First-principles data

| Compound | Symmetry | Theory | ρ_calc [g/cm3] | Formation energy ΔEcp relative to the most competing phases [meV/atom] | Atomization energy per atom [eV atom⁻¹] | Density of states at the Fermi level [per eV per atom] |
|---|---|---|---|---|---|---|
| GaCrS2 | R3m, rhombohedral | r²SCAN+rVV10 | 4.21 | 176 | 3.92 | 0.11 |
| U2Pt2In | P4/mbm, tetragonal | r²SCAN | 14.40 | -18 | 5.74 | 1.02 |